Calculated properties

With DFT-HSE06, we obtain for an O vacancy near the SiO2/Si0.75Ge0.25(001) interface, Si0.75Ge0.25 coherently strained to Si (0.9 Å into the Si0.75Ge0.25 from interface 1, total charge 0, reaction: among the atoms of Si-Si + NH3, a step that breaks N-H and forms Si-H) (remark: one path at one site in one model; not checked against measurements) an energy change of the reaction (products minus reactants) of -0.34 eV.
With LC-ωPBE, we obtain for an O vacancy near the HfO2/SiO2/Si0.75Ge0.25(001) interface (Si0.75Ge0.25 strained to Si) (2.6 Å into the amorphous SiO2 from interface 1, the upper (001) face of Si0.75Ge0.25 against SiO2, total charge 0, reaction: among the atoms of Si-Si + a free H atom, a step that breaks Si-H and forms Si-Si and Si-H) (remark: one path at one site in one model; the start was held apart, and is no minimum; not checked against measurements) an energy change of the reaction (products minus reactants) of -2.41 eV.
With HISS, we obtain for an In DB (neighbors: 2 P, 1 O) near the Al2O3/InP(001) interface (In-terminated InP) (0.4 Å into the InP from interface 2, the lower cation-terminated (001) face of InP against Al2O3, total charge +1, reaction: In-H + H in a bond of the channel → bare In + H2) (remark: one path at one site in one model; the atom ends bonded to another, not bare; the bonds that change differ from those named; the reactants have a lower arrangement; not checked against measurements) an energy change of the reaction (products minus reactants) of -0.83 eV.
With LC-ωPBE, we obtain for a Ga dangling-bond centre with two As and one O neighbours near the interface of Al2O3 and cation-terminated In0.5Ga0.5As(001) (0.5 Å into the In0.5Ga0.5As from interface 1, the upper cation-terminated (001) face of In0.5Ga0.5As against Al2O3, total charge 0, reaction: among the atoms of Ga• + NH3, a step that breaks N-H and forms Ga-H and Al-O) (remark: one path at one site in one model; an end point may not be fully relaxed; the path dips below its end; the products have a lower arrangement; not checked against measurements) an energy change of the reaction (products minus reactants) of 1.30 eV.
With HISS, we obtain for O vacancy close to the GaN(0001)/Al2O3 interface (1.1 Å into the amorphous Al2O3 from interface 2, the N face, (000-1), of GaN against Al2O3, total charge +2, reaction: among the atoms of H in the O vacancy + H on a nearby anion, a step that breaks N-H, Al-H, Al-O, Al-H and Al-O and forms N-Al, Al-H, Al-H and O-H) (remark: one path at one site in one model; not checked against measurements) an energy change of the reaction (products minus reactants) of -0.13 eV.
Calculations on V_O near the SiO2/Si(110) interface (2.6 Å into the amorphous SiO2 from interface 1, total charge 0, reaction: Si-Si + a free H atom → Si• + H-Si, or a bridge of H) with r2SCAN+rVV10 (remark: one path at one site in one model; not checked against measurements) yield an energy change of the reaction (products minus reactants) of -1.13 eV.
With DFT-HSE06, we obtain for a Ge•(Si₂Ge) dangling bond near the relaxed Si0.5Ge0.5(001)/SiO2 boundary (0.9 Å into the Si0.5Ge0.5 from interface 1, total charge 0, reaction: Ge• + HCl → Ge-Cl + H) (remark: one path at one site in one model; the released atom ends up bonded, not free; an end point may not be fully relaxed; the path dips below its start; the path dips below its end; the products have a lower arrangement; not checked against measurements) an energy change of the reaction (products minus reactants) of -0.26 eV.
Calculations on a gallium dangling bond back-bonded to three nitrogen atoms near the interface of SiO2 on polar GaN faces (0.7 Å into the GaN from interface 1, the Ga face, (0001), of GaN against SiO2, total charge 0, reaction: among the atoms of Ga-F + H2O, a step that breaks Ga-O, Ga-F and O-H and forms Ga-O, Ga-O and F-H) with HISS (remark: one path at one site in one model; an end point may not be fully relaxed; may include a change elsewhere in the stack; not checked against measurements) yield an energy change of the reaction (products minus reactants) of 1.56 eV.
Calculations on a germanium dangling bond back-bonded to three germanium atoms near the interface of Al2O3 with Ge(001) (0.7 Å into the Ge from interface 1, the upper (001) face of Ge against Al2O3, total charge 0, reaction: Ge-H + H2O → Ge-OH + H2) with DFT-r2SCAN (remark: one path at one site in one model; an end point may not be fully relaxed; the path dips below its start; not checked against measurements) yield an energy change of the reaction (products minus reactants) of 0.16 eV.
Calculations on V_O near the GeO2/Ge(001) interface (5.1 Å into the amorphous GeO2 from interface 2, total charge 0, reaction: Ge-Ge + a free H atom → Ge• + H-Ge, or a bridge of H) with RPBE (remark: one path at one site in one model; the start was held apart, and is no minimum; may include a change elsewhere in the stack; not checked against measurements) yield an energy change of the reaction (products minus reactants) of -2.20 eV.
With r2SCAN+rVV10, we obtain for a regular Zr-O bond near the interface of orthorhombic Hf0.5Zr0.5O2(100) on amorphous SiO2 (0.6 Å into the orthorhombic Hf0.5Zr0.5O2 from interface 1, total charge 0, reaction: Zr-O + H2O → Zr-OH + H-O) (remark: one path at one site in one model; not checked against measurements) an energy change of the reaction (products minus reactants) of -0.36 eV.
With DFT-HSE06, we obtain for V_N near the Si3N4/Si(001) interface (0.5 Å into the Si from interface 2, total charge +1, reaction: among the atoms of the N vacancy + H2, a step that breaks Si-Si and H-H and forms Si-H, Si-H and Si-H) (remark: one path at one site in one model; not checked against measurements) an energy change of the reaction (products minus reactants) of -1.07 eV.